DFT results

Formula; Symmetry; Method; Volume [Å³ per atom]
orthorhombic CuGaAl₂; Cmcm, No. 63; PBEsol; 16
hexagonal Ba₃As₂Bi; P6̄2m, No. 189; vdW-DF3-opt1; 38